Relaxed structures from a DFT study of these cases, among others:
- the reaction 1/2 H2(g) → H(surface) on 4H-SiC(0001), with one H on each top Si atom, after adsorbing 2.0 H per nm²
- the reaction H(g) → H(surface) on 4H-SiC(0001), with one H on each top Si atom, after adsorbing 2.0 H per nm²
- the removal of one surface atom as SiH4(g) on 4H-SiC(0001), with one H on each top Si atom, after adsorbing 2.0 H per nm²
- the removal of one surface atom as CH4(g) on 4H-SiC(0001), with one H on each top Si atom, after adsorbing 2.0 H per nm²
- the removal of one surface atom as SiH(g) on 4H-SiC(0001), with one H on each top Si atom
- the reaction 1/2 H2(g) → H(surface) on 4H-SiC(0001), with one H on each top Si atom, after adsorbing 4.1 H per nm²
- the reaction H(g) → H(surface) on 4H-SiC(0001), with one H on each top Si atom, after adsorbing 4.1 H per nm²
- the removal of one surface atom as SiH4(g) on 4H-SiC(0001), with one H on each top Si atom, after adsorbing 4.1 H per nm²

They can include metastable forms and reference structures, such as a clean host or a free molecule. Learned potentials proposed many of the starting structures, and made any amorphous part.

The starting surface (C48H24Si48), relaxed in r2SCAN+rVV10 with the first 36 atoms held:
120
Lattice="10.6518 0 0 -5.3259 9.2248 0 0 0 30" pbc="T T F"
H 0 0 2
H 5.326 0 2
H 2.663 1.537 2
H 7.989 1.537 2
H 0 3.075 2
H 5.326 3.075 2
H -2.663 4.612 2
H 2.663 4.612 2
H 0 6.15 2
H 5.326 6.15 2
H -2.663 7.687 2
H 2.663 7.687 2
C 0 0 3.098
C 5.326 0 3.098
C 2.663 1.537 3.098
C 7.989 1.537 3.098
C 0 3.075 3.098
C 5.326 3.075 3.098
C -2.663 4.612 3.098
C 2.663 4.612 3.098
C 0 6.15 3.098
C 5.326 6.15 3.098
C -2.663 7.687 3.098
C 2.663 7.687 3.098
Si 3.551 0 3.729
Si 8.877 0 3.729
Si 0.888 1.537 3.729
Si 6.214 1.537 3.729
Si -1.775 3.075 3.729
Si 3.551 3.075 3.729
Si 0.888 4.612 3.729
Si 6.213 4.612 3.729
Si -1.775 6.15 3.729
Si 3.551 6.15 3.729
Si -4.438 7.687 3.729
Si 0.888 7.687 3.729
C 3.551 0 5.616
C 8.877 0 5.616
C 0.888 1.538 5.616
C 6.214 1.537 5.616
C -1.775 3.075 5.616
C 3.551 3.075 5.616
C 0.888 4.612 5.616
C 6.214 4.612 5.616
C -1.775 6.15 5.616
C 3.551 6.15 5.616
C -4.438 7.687 5.616
C 0.888 7.687 5.616
Si 0 0 6.245
Si 5.326 0 6.245
Si 2.663 1.537 6.245
Si 7.989 1.537 6.245
Si 0 3.075 6.245
Si 5.326 3.075 6.245
Si -2.663 4.612 6.245
Si 2.663 4.612 6.245
Si 0 6.15 6.245
Si 5.326 6.15 6.245
Si -2.663 7.687 6.245
Si 2.663 7.687 6.245
C 0 0 8.128
C 5.326 0 8.128
C 2.663 1.538 8.128
C 7.989 1.537 8.128
C 0 3.075 8.128
C 5.326 3.075 8.128
C -2.663 4.612 8.128
C 2.663 4.612 8.128
C 0 6.15 8.128
C 5.326 6.15 8.128
C -2.663 7.687 8.128
C 2.663 7.687 8.128
Si 1.775 0 8.763
Si 7.101 0 8.763
Si -0.888 1.538 8.763
Si 4.438 1.538 8.763
Si 1.775 3.075 8.763
Si 7.101 3.075 8.763
Si -0.888 4.612 8.763
Si 4.438 4.612 8.763
Si -3.551 6.15 8.763
Si 1.775 6.15 8.763
Si -0.888 7.687 8.763
Si 4.438 7.687 8.763
C 1.775 0 10.655
C 7.101 0 10.655
C -0.888 1.538 10.655
C 4.438 1.537 10.655
C 1.775 3.075 10.655
C 7.101 3.075 10.655
C -0.888 4.612 10.655
C 4.439 4.612 10.655
C -3.551 6.15 10.655
C 1.775 6.15 10.655
C -0.888 7.687 10.655
C 4.438 7.688 10.655
Si 0 0 11.271
Si 5.326 0 11.271
Si 2.663 1.538 11.271
Si 7.989 1.537 11.271
Si 0 3.075 11.271
Si 5.326 3.075 11.271
Si -2.663 4.612 11.271
Si 2.663 4.612 11.271
Si 0 6.15 11.271
Si 5.326 6.15 11.272
Si -2.663 7.688 11.271
Si 2.663 7.687 11.271
H 0 0 12.761
H 5.326 0 12.761
H 2.663 1.538 12.762
H 7.989 1.537 12.761
H 0.001 3.075 12.761
H 5.325 3.075 12.761
H -2.663 4.613 12.761
H 2.663 4.612 12.761
H 0 6.149 12.761
H 5.326 6.15 12.762
H -2.663 7.687 12.761
H 2.663 7.687 12.762

The surface at one coverage (C48H26Si48), relaxed in r2SCAN+rVV10 with the first 36 atoms held:
122
Lattice="10.6518 0 0 -5.3259 9.2248 0 0 0 30" pbc="T T F"
H 0 0 2
H 5.326 0 2
H 2.663 1.537 2
H 7.989 1.537 2
H 0 3.075 2
H 5.326 3.075 2
H -2.663 4.612 2
H 2.663 4.612 2
H 0 6.15 2
H 5.326 6.15 2
H -2.663 7.687 2
H 2.663 7.687 2
C 0 0 3.098
C 5.326 0 3.098
C 2.663 1.537 3.098
C 7.989 1.537 3.098
C 0 3.075 3.098
C 5.326 3.075 3.098
C -2.663 4.612 3.098
C 2.663 4.612 3.098
C 0 6.15 3.098
C 5.326 6.15 3.098
C -2.663 7.687 3.098
C 2.663 7.687 3.098
Si 3.551 0 3.729
Si 8.877 0 3.729
Si 0.888 1.537 3.729
Si 6.214 1.537 3.729
Si -1.775 3.075 3.729
Si 3.551 3.075 3.729
Si 0.888 4.612 3.729
Si 6.213 4.612 3.729
Si -1.775 6.15 3.729
Si 3.551 6.15 3.729
Si -4.438 7.687 3.729
Si 0.888 7.687 3.729
C 8.876 0 5.623
C 0.878 1.537 5.608
C 6.215 1.537 5.612
C -1.776 3.075 5.623
C 3.55 3.076 5.612
C 0.888 4.612 5.623
C 6.218 4.62 5.608
C 3.551 6.149 5.623
C -1.775 6.15 5.623
C -4.438 7.687 5.623
C 0.892 7.679 5.608
C -1.776 9.223 5.612
Si 2.648 1.537 6.219
Si 5.334 3.088 6.219
Si 0.008 9.211 6.219
Si 0.001 0 6.252
Si 7.988 1.537 6.255
Si 0.001 3.074 6.252
Si 2.663 4.612 6.255
Si 7.988 4.612 6.252
Si 5.326 6.149 6.252
Si 0 6.151 6.252
Si -2.663 7.688 6.255
Si 2.662 7.688 6.252
C 0.007 0.003 8.14
C 2.644 1.537 8.09
C 7.984 1.537 8.146
C 0.007 3.072 8.14
C 5.335 3.091 8.089
C 2.666 4.607 8.146
C 7.983 4.608 8.14
C 5.325 6.142 8.14
C -0.001 6.157 8.14
C -2.66 7.692 8.146
C 2.657 7.691 8.14
C 0.009 9.208 8.089
Si 4.438 1.537 8.578
Si 1.788 0.012 8.784
Si 7.084 0.005 8.784
Si 9.763 1.537 8.776
Si 1.788 3.063 8.784
Si 7.084 3.069 8.784
Si -0.888 4.612 8.761
Si 4.442 4.595 8.784
Si 1.776 6.148 8.776
Si -3.55 6.151 8.776
Si -0.884 7.704 8.784
Si 4.438 7.687 8.761
H 4.439 1.536 10.024
C -0.888 4.612 10.64
C 4.438 7.687 10.64
C 1.806 0.021 10.685
C 7.067 0.015 10.685
C -0.887 1.537 10.673
C 1.806 3.053 10.685
C 7.067 3.059 10.685
C 4.442 4.575 10.685
C -3.551 6.149 10.673
C 1.775 6.15 10.673
C -0.884 7.724 10.685
Si 7.984 1.537 11.288
Si 0.004 3.082 11.277
Si -2.658 4.605 11.277
Si 2.665 4.608 11.288
Si -0.009 6.149 11.277
Si 5.317 6.15 11.277
Si -2.66 7.691 11.288
Si 2.667 7.694 11.277
Si -5.322 9.217 11.277
Si 2.556 1.537 11.559
Si 5.379 3.167 11.559
Si 0.053 9.132 11.559
C 4.438 1.537 11.992
H 7.979 1.537 12.781
H -0.022 3.123 12.763
H -2.61 4.607 12.763
H 2.668 4.603 12.781
H -0.031 6.106 12.763
H 5.295 6.193 12.763
H -2.658 7.695 12.781
H 2.716 7.692 12.763
H 5.304 9.175 12.764
H 1.933 1.537 12.913
H 5.691 3.706 12.913
H 0.365 8.592 12.913
H 4.438 1.537 13.093

The surface at one coverage (C48H28Si48), relaxed in r2SCAN+rVV10 with the first 36 atoms held:
124
Lattice="10.6518 0 0 -5.3259 9.2248 0 0 0 30" pbc="T T F"
H 0 0 2
H 5.326 0 2
H 2.663 1.537 2
H 7.989 1.537 2
H 0 3.075 2
H 5.326 3.075 2
H -2.663 4.612 2
H 2.663 4.612 2
H 0 6.15 2
H 5.326 6.15 2
H -2.663 7.687 2
H 2.663 7.687 2
C 0 0 3.098
C 5.326 0 3.098
C 2.663 1.537 3.098
C 7.989 1.537 3.098
C 0 3.075 3.098
C 5.326 3.075 3.098
C -2.663 4.612 3.098
C 2.663 4.612 3.098
C 0 6.15 3.098
C 5.326 6.15 3.098
C -2.663 7.687 3.098
C 2.663 7.687 3.098
Si 3.551 0 3.729
Si 8.877 0 3.729
Si 0.888 1.537 3.729
Si 6.214 1.537 3.729
Si -1.775 3.075 3.729
Si 3.551 3.075 3.729
Si 0.888 4.612 3.729
Si 6.213 4.612 3.729
Si -1.775 6.15 3.729
Si 3.551 6.15 3.729
Si -4.438 7.687 3.729
Si 0.888 7.687 3.729
C 0.89 1.535 5.614
C 6.21 1.535 5.615
C -1.771 3.083 5.596
C 3.543 3.075 5.616
C 0.886 4.618 5.615
C 6.208 4.606 5.614
C -1.776 6.151 5.615
C 3.546 6.156 5.624
C -4.433 7.681 5.615
C 0.888 7.689 5.63
C -1.767 9.223 5.63
C 3.552 9.221 5.614
Si 7.995 1.546 6.208
Si 0.001 3.078 6.228
Si 5.315 3.068 6.244
Si 2.658 4.615 6.247
Si 7.987 4.612 6.229
Si 5.323 6.145 6.242
Si -5.32 9.218 6.235
Si 5.337 0 6.275
Si 2.665 1.534 6.252
Si -0.005 6.152 6.254
Si -2.658 7.685 6.256
Si 2.659 7.695 6.272
C 2.662 1.529 8.139
C 8.014 1.575 8.055
C 0.002 3.078 8.103
C 5.306 3.059 8.129
C 2.651 4.616 8.129
C 7.982 4.61 8.106
C -0.012 6.15 8.141
C 5.32 6.138 8.119
C -2.656 7.68 8.147
C -5.318 9.211 8.11
C 5.349 0.002 8.189
C 2.66 7.702 8.188
Si -0.872 1.534 8.705
Si 7.089 3.074 8.714
Si -0.903 4.601 8.749
Si 7.158 0.08 8.815
Si 4.431 1.516 8.804
Si 1.764 3.071 8.751
Si 4.423 4.602 8.759
Si 1.757 6.149 8.784
Si 7.092 6.13 8.752
Si -0.88 7.689 8.812
Si 4.448 7.676 8.764
Si -3.551 9.213 8.77
C 9.726 1.475 10.592
C 1.71 3.046 10.634
C 7.061 2.973 10.606
C -0.948 4.555 10.639
C 7.066 6.062 10.636
C 4.527 7.661 10.641
C 4.385 1.508 10.704
C 4.399 4.571 10.652
C 1.672 6.043 10.663
C -0.929 7.636 10.713
C -3.555 9.19 10.672
Si 7.876 1.279 10.915
H 3.513 7.723 11.03
H 2.097 6.943 11.106
Si -0.073 3.021 11.241
Si 7.945 4.51 11.246
Si 2.596 1.536 11.282
Si 5.3 3.032 11.258
Si 2.621 4.557 11.277
Si -0.077 6.074 11.296
Si 5.306 6.089 11.272
Si -2.73 7.603 11.281
Si 5.326 9.211 11.263
Si -0.385 9.184 11.659
Si 7.024 0.165 12.743
H -0.077 3.001 12.732
H 5.338 3.083 12.749
H 7.934 4.504 12.738
H 10.618 0.036 12.753
H 2.52 1.627 12.764
H 2.641 4.538 12.768
H -0.078 6.049 12.789
H 5.311 6.083 12.764
H -2.811 7.524 12.763
H -1.294 9.187 12.85
H 2.334 8.046 12.861
C 6.918 0.945 14.445
H 6.508 1.953 14.397
H 7.915 0.997 14.888
H 6.282 0.343 15.097

The surface at one coverage (C48H30Si48), relaxed in r2SCAN+rVV10 with the first 36 atoms held:
126
Lattice="10.6518 0 0 -5.3259 9.2248 0 0 0 30" pbc="T T F"
H 0 0 2
H 5.326 0 2
H 2.663 1.537 2
H 7.989 1.537 2
H 0 3.075 2
H 5.326 3.075 2
H -2.663 4.612 2
H 2.663 4.612 2
H 0 6.15 2
H 5.326 6.15 2
H -2.663 7.687 2
H 2.663 7.687 2
C 0 0 3.098
C 5.326 0 3.098
C 2.663 1.537 3.098
C 7.989 1.537 3.098
C 0 3.075 3.098
C 5.326 3.075 3.098
C -2.663 4.612 3.098
C 2.663 4.612 3.098
C 0 6.15 3.098
C 5.326 6.15 3.098
C -2.663 7.687 3.098
C 2.663 7.687 3.098
Si 3.551 0 3.729
Si 8.877 0 3.729
Si 0.888 1.537 3.729
Si 6.214 1.537 3.729
Si -1.775 3.075 3.729
Si 3.551 3.075 3.729
Si 0.888 4.612 3.729
Si 6.213 4.612 3.729
Si -1.775 6.15 3.729
Si 3.551 6.15 3.729
Si -4.438 7.687 3.729
Si 0.888 7.687 3.729
C 3.55 0.001 5.614
C 8.877 -0.001 5.618
C 0.89 1.54 5.617
C 6.214 1.537 5.62
C -1.774 3.075 5.613
C 3.553 3.075 5.618
C 0.886 4.613 5.618
C 6.213 4.609 5.617
C -1.779 6.149 5.616
C 3.551 6.148 5.61
C -4.439 7.689 5.617
C 0.887 7.687 5.619
Si 0.003 0.005 6.247
Si 5.321 0 6.241
Si 2.667 1.538 6.249
Si 7.992 1.541 6.24
Si -0.001 3.075 6.248
Si 2.664 4.613 6.242
Si 7.988 4.609 6.245
Si -0.006 6.149 6.247
Si 5.324 6.149 6.239
Si -2.662 7.69 6.245
Si 2.666 7.681 6.24
Si 5.326 3.073 6.256
C 0.003 0.009 8.129
C 2.672 1.539 8.133
C 7.994 1.54 8.127
C -0.003 3.074 8.133
C 5.328 3.07 8.148
C 2.665 4.617 8.118
C 7.985 4.604 8.127
C 5.321 6.15 8.115
C -0.01 6.151 8.129
C -2.66 7.693 8.127
C 2.669 7.675 8.131
C -0.005 9.223 8.129
Si 7.095 6.15 8.736
Si 1.779 9.218 8.684
Si 1.779 0.007 8.766
Si 4.446 1.529 8.79
Si 9.759 1.538 8.781
Si 1.781 3.085 8.752
Si 7.105 3.064 8.785
Si -0.895 4.611 8.767
Si 4.436 4.614 8.769
Si 1.764 6.143 8.761
Si -0.887 7.693 8.78
Si 4.448 7.693 8.758
H 1.786 9.208 10.18
C 1.787 3.106 10.623
C 1.7 6.082 10.635
C 7.081 6.154 10.6
C 4.535 7.714 10.636
C 1.796 0.02 10.666
C -0.866 1.549 10.674
C 4.434 1.542 10.687
C 7.101 3.08 10.678
C -0.917 4.602 10.667
C 4.435 4.617 10.665
C -0.914 7.675 10.672
H 2.13 6.995 11.04
H 3.53 7.784 11.044
Si 0.033 0.025 11.283
Si 2.641 1.582 11.268
Si 0.038 3.095 11.261
Si 5.331 3.074 11.279
Si 2.663 4.624 11.308
Si 7.959 4.652 11.263
Si -0.043 6.136 11.278
Si 5.336 6.148 11.26
Si -2.706 7.664 11.26
Si 8.181 1.839 11.61
Si -0.359 9.206 11.614
Si 7.021 0.139 12.702
H 0.127 3.083 12.742
H -2.746 4.76 12.744
H 5.385 6.155 12.75
H -2.777 7.563 12.741
H 0.013 0.02 12.775
H 2.57 1.652 12.75
H 8.619 2.616 12.81
H 5.358 3.062 12.773
H -0.046 6.162 12.77
H 2.442 8.081 12.789
H -1.251 9.206 12.815
C 2.674 4.697 13.177
H 3.026 5.68 13.5
H 3.335 3.95 13.617
H 1.677 4.552 13.594
H 6.767 0.58 14.101

The surface at one coverage (C48H32Si48), relaxed in r2SCAN+rVV10 with the first 36 atoms held:
128
Lattice="10.6518 0 0 -5.3259 9.2248 0 0 0 30" pbc="T T F"
H 0 0 2
H 5.326 0 2
H 2.663 1.537 2
H 7.989 1.537 2
H 0 3.075 2
H 5.326 3.075 2
H -2.663 4.612 2
H 2.663 4.612 2
H 0 6.15 2
H 5.326 6.15 2
H -2.663 7.687 2
H 2.663 7.687 2
C 0 0 3.098
C 5.326 0 3.098
C 2.663 1.537 3.098
C 7.989 1.537 3.098
C 0 3.075 3.098
C 5.326 3.075 3.098
C -2.663 4.612 3.098
C 2.663 4.612 3.098
C 0 6.15 3.098
C 5.326 6.15 3.098
C -2.663 7.687 3.098
C 2.663 7.687 3.098
Si 3.551 0 3.729
Si 8.877 0 3.729
Si 0.888 1.537 3.729
Si 6.214 1.537 3.729
Si -1.775 3.075 3.729
Si 3.551 3.075 3.729
Si 0.888 4.612 3.729
Si 6.213 4.612 3.729
Si -1.775 6.15 3.729
Si 3.551 6.15 3.729
Si -4.438 7.687 3.729
Si 0.888 7.687 3.729
C 0.888 1.534 5.611
C 6.21 1.535 5.616
C -1.772 3.082 5.601
C 3.544 3.076 5.614
C 0.888 4.614 5.613
C 6.21 4.611 5.611
C -1.775 6.151 5.614
C 3.546 6.156 5.629
C -4.433 7.682 5.615
C 0.889 7.689 5.632
C -1.768 9.223 5.63
C 3.552 9.221 5.617
Si 2.661 1.535 6.246
Si 7.993 1.544 6.213
Si 0.002 3.074 6.23
Si 5.318 3.075 6.236
Si 2.658 4.614 6.249
Si 7.986 4.614 6.233
Si -0.002 6.146 6.249
Si 5.326 6.148 6.246
Si -5.321 9.218 6.237
Si 5.336 -0.001 6.277
Si -2.659 7.683 6.254
Si 2.658 7.696 6.276
C 2.658 1.532 8.127
C 8.007 1.57 8.063
C 0.003 3.069 8.108
C 5.309 3.074 8.111
C 2.651 4.613 8.134
C 7.981 4.614 8.113
C -0.007 6.138 8.128
C 5.326 6.144 8.127
C -2.656 7.677 8.142
C -5.316 9.211 8.113
C 5.342 0.003 8.199
C 2.659 7.704 8.197
Si -0.879 1.527 8.713
Si 7.087 3.077 8.714
Si -0.9 4.591 8.744
Si 7.146 0.078 8.824
Si 4.426 1.542 8.771
Si 1.765 3.066 8.761
Si 4.426 4.611 8.758
Si 1.758 6.147 8.787
Si 7.098 6.139 8.773
Si -0.881 7.669 8.795
Si 4.449 7.68 8.77
Si -3.544 9.212 8.769
C 9.705 1.458 10.602
C 7.059 2.982 10.604
C -0.943 4.517 10.63
C 4.531 7.668 10.649
C 4.373 1.609 10.65
C 1.721 3.03 10.657
C 4.406 4.601 10.65
C 1.677 6.036 10.668
C 7.088 6.084 10.675
C -0.936 7.54 10.676
C -3.541 9.189 10.665
Si 7.836 1.273 10.936
H 4.928 0.758 11.044
H 3.517 7.728 11.042
H 2.075 6.945 11.125
H -0.345 8.34 11.131
Si -0.074 2.996 11.246
Si 7.956 4.505 11.247
Si 2.627 1.515 11.282
Si 5.306 3.081 11.259
Si 2.632 4.558 11.284
Si -0.073 6.014 11.287
Si 5.315 6.106 11.283
Si -2.687 7.634 11.332
Si -5.314 9.214 11.257
H -0.028 0.056 12.747
H -0.085 2.989 12.738
H 7.963 4.463 12.738
H 2.617 1.535 12.773
H 5.356 3.103 12.751
H 2.66 4.543 12.775
H -0.057 5.99 12.779
H 5.287 6.086 12.775
Si 7.344 0.41 13.077
H 5.861 0.259 13.181
C -2.66 7.67 13.201
H 2.574 8.251 13.161
H -2.317 6.717 13.608
H -3.643 7.881 13.625
H -1.975 8.447 13.55
Si 8.104 1.641 14.919
H 9.583 1.745 14.89
H 7.514 3.001 14.904
H 7.695 0.951 16.171

The surface at one coverage (C48H36Si48), relaxed in r2SCAN+rVV10 with the first 36 atoms held:
132
Lattice="10.6518 0 0 -5.3259 9.2248 0 0 0 30" pbc="T T F"
H 0 0 2
H 5.326 0 2
H 2.663 1.537 2
H 7.989 1.537 2
H 0 3.075 2
H 5.326 3.075 2
H -2.663 4.612 2
H 2.663 4.612 2
H 0 6.15 2
H 5.326 6.15 2
H -2.663 7.687 2
H 2.663 7.687 2
C 0 0 3.098
C 5.326 0 3.098
C 2.663 1.537 3.098
C 7.989 1.537 3.098
C 0 3.075 3.098
C 5.326 3.075 3.098
C -2.663 4.612 3.098
C 2.663 4.612 3.098
C 0 6.15 3.098
C 5.326 6.15 3.098
C -2.663 7.687 3.098
C 2.663 7.687 3.098
Si 3.551 0 3.729
Si 8.877 0 3.729
Si 0.888 1.537 3.729
Si 6.214 1.537 3.729
Si -1.775 3.075 3.729
Si 3.551 3.075 3.729
Si 0.888 4.612 3.729
Si 6.213 4.612 3.729
Si -1.775 6.15 3.729
Si 3.551 6.15 3.729
Si -4.438 7.687 3.729
Si 0.888 7.687 3.729
C 8.879 -0.001 5.614
C 0.882 1.535 5.617
C 6.218 1.532 5.604
C -1.776 3.079 5.61
C 3.548 3.074 5.616
C 0.893 4.614 5.63
C 6.213 4.613 5.617
C -1.774 6.157 5.615
C 3.555 6.15 5.625
C 0.888 7.691 5.612
C 6.209 7.68 5.631
C -1.779 9.223 5.612
Si 5.322 0.003 6.236
Si 2.658 1.532 6.233
Si 7.993 1.538 6.234
Si -0.008 3.075 6.244
Si 5.33 3.066 6.225
Si -2.661 4.619 6.236
Si 0.001 6.16 6.245
Si 2.662 7.691 6.243
Si 2.678 4.616 6.263
Si 5.324 6.138 6.276
Si -2.666 7.691 6.256
Si 5.324 9.221 6.256
C 5.314 0.01 8.119
C 2.65 1.532 8.109
C 7.998 1.541 8.113
C 5.343 3.041 8.08
C -0.015 3.075 8.136
C -2.654 4.625 8.109
C 0.003 6.17 8.123
C -2.67 7.7 8.147
C 2.657 7.694 8.118
C 5.319 9.218 8.144
C 2.686 4.616 8.173
C 5.325 6.127 8.194
Si 7.092 0.016 8.734
Si 4.412 1.541 8.746
Si 1.769 3.074 8.692
Si 7.116 3.084 8.724
Si -0.881 4.634 8.749
Si 1.762 0.018 8.795
Si 9.759 1.53 8.779
Si 4.484 4.535 8.839
Si -3.539 6.148 8.778
Si 1.777 6.162 8.77
Si -0.893 7.711 8.769
Si 4.423 7.678 8.78
H 1.772 3.052 10.166
C 7.057 0.06 10.608
C 4.38 1.653 10.645
C 7.047 3.142 10.612
C -0.89 4.73 10.623
C 1.739 0.038 10.699
C 9.689 1.472 10.678
C -3.45 6.144 10.664
C 1.728 6.243 10.652
C 4.343 7.737 10.659
C -0.905 7.788 10.676
Si 5.172 3.348 10.955
H -0.265 3.933 11.024
H -0.4 2.31 11.082
H 2.247 5.371 11.071
H 6.186 6.105 11.053
H 4.704 6.796 11.08
Si 7.9 1.588 11.248
Si 5.321 0.116 11.257
Si -2.626 4.596 11.304
Si -0.027 6.249 11.277
Si -2.675 7.716 11.292
Si 2.59 7.773 11.27
Si 5.291 9.199 11.34
Si 2.775 1.346 11.607
H 1.328 3.416 11.954
C 1.96 2.759 12.547
H 5.445 0.118 12.74
H 7.847 1.591 12.738
C 4.883 3.898 12.721
H 3.276 0.587 12.795
H -0.024 6.213 12.767
H -2.718 7.658 12.776
H 2.572 7.804 12.762
H 5.313 4.889 12.906
H 1.319 2.295 13.304
H 5.498 3.201 13.306
Si 3.17 3.852 13.488
H 2.618 5.232 13.528
Si -2.281 4.405 13.652
Si 5.28 8.921 13.697
H -0.971 3.705 13.803
H 5.201 7.454 13.956
H 9.438 0.345 14.347
H -2.169 5.727 14.319
H 1.185 0.205 14.355
H 7.358 3.611 14.391
H 3.293 3.36 14.883

The surface at one coverage (C48H36Si48), relaxed in r2SCAN+rVV10 with the first 36 atoms held:
132
Lattice="10.6518 0 0 -5.3259 9.2248 0 0 0 30" pbc="T T F"
H 0 0 2
H 5.326 0 2
H 2.663 1.537 2
H 7.989 1.537 2
H 0 3.075 2
H 5.326 3.075 2
H -2.663 4.612 2
H 2.663 4.612 2
H 0 6.15 2
H 5.326 6.15 2
H -2.663 7.687 2
H 2.663 7.687 2
C 0 0 3.098
C 5.326 0 3.098
C 2.663 1.537 3.098
C 7.989 1.537 3.098
C 0 3.075 3.098
C 5.326 3.075 3.098
C -2.663 4.612 3.098
C 2.663 4.612 3.098
C 0 6.15 3.098
C 5.326 6.15 3.098
C -2.663 7.687 3.098
C 2.663 7.687 3.098
Si 3.551 0 3.729
Si 8.877 0 3.729
Si 0.888 1.537 3.729
Si 6.214 1.537 3.729
Si -1.775 3.075 3.729
Si 3.551 3.075 3.729
Si 0.888 4.612 3.729
Si 6.213 4.612 3.729
Si -1.775 6.15 3.729
Si 3.551 6.15 3.729
Si -4.438 7.687 3.729
Si 0.888 7.687 3.729
C 3.561 0.001 5.625
C 0.89 1.527 5.61
C 6.211 1.541 5.613
C -1.771 3.079 5.598
C 3.541 3.082 5.626
C 0.892 4.611 5.613
C 6.208 4.613 5.61
C -1.779 6.151 5.602
C 3.545 6.155 5.643
C -4.433 7.682 5.612
C 0.889 7.691 5.629
C 3.549 9.214 5.626
Si 2.663 1.535 6.248
Si 7.993 1.543 6.213
Si 0.005 3.067 6.221
Si 5.319 3.079 6.24
Si 7.986 4.614 6.221
Si -0.005 6.146 6.223
Si -2.658 7.686 6.241
Si 5.332 9.212 6.241
Si 5.339 0.007 6.269
Si 2.654 4.621 6.28
Si 5.329 6.15 6.25
Si 2.65 7.688 6.299
C 2.663 1.53 8.13
C 8.009 1.568 8.063
C 0.01 3.058 8.089
C 5.315 3.083 8.117
C 7.983 4.612 8.096
C -0.033 6.137 8.076
C 5.337 6.148 8.131
C -2.649 7.685 8.124
C 5.337 9.199 8.121
C 5.349 0.017 8.182
C 2.645 4.622 8.204
C 2.64 7.691 8.249
Si -0.875 1.519 8.702
Si 7.098 3.083 8.713
Si -0.896 4.581 8.702
Si -0.871 7.68 8.748
Si 7.144 0.086 8.836
Si 4.434 1.55 8.773
Si 1.765 3.055 8.771
Si 4.443 4.623 8.781
Si -3.529 6.146 8.758
Si 4.446 7.668 8.793
Si -3.534 9.208 8.77
Si 1.679 6.136 8.859
C 9.712 1.433 10.586
C 7.121 3.013 10.603
C -0.841 4.543 10.581
C -0.801 7.538 10.627
C 4.406 1.629 10.658
C 1.673 2.94 10.651
C 4.557 4.641 10.663
C -3.467 6.112 10.654
C 4.537 7.645 10.675
C -3.495 9.165 10.671
Si 7.855 1.286 10.934
Si 0.278 6.028 10.992
H -0.223 8.371 11.033
H 4.953 0.773 11.054
H 2.086 3.858 11.076
H 3.556 4.717 11.093
H 3.514 7.609 11.077
Si -0.095 2.966 11.225
Si -2.597 4.548 11.226
Si 2.659 1.501 11.295
Si 5.367 3.089 11.277
Si 5.436 6.14 11.292
Si -2.56 7.625 11.311
Si -5.292 9.199 11.261
H -0.138 2.966 12.714
H -2.593 4.504 12.715
H 0.014 0.068 12.751
H 2.659 1.521 12.788
H 5.415 3.087 12.769
H 5.446 6.13 12.784
Si 7.431 0.536 13.119
C -2.505 7.669 13.179
H 5.958 0.348 13.27
Si 0.795 5.877 13.307
H 2.736 8.417 13.262
H 2.537 4.087 13.396
H 3.279 5.696 13.425
H -1.811 8.444 13.516
H -2.159 6.716 13.586
H -3.481 7.885 13.617
C 2.434 5.103 13.781
H -0.316 5.069 13.884
H 0.677 7.223 13.918
Si 8.177 1.861 14.903
H -0.995 1.97 14.895
H 7.581 3.218 14.85
H 2.507 5.049 14.87
H 7.758 1.207 16.172
